First-principles data

With r²SCAN, we obtain for PdPt$_4$S$_5$ (space group P4$_2$/mmc, No. 131) a net moment of 0.00 μB per atom. With r²SCAN, we obtain for RbSc$_2$F$_7$ (space group Cmmm, No. 65) a calculated least direct gap of 6.51 eV.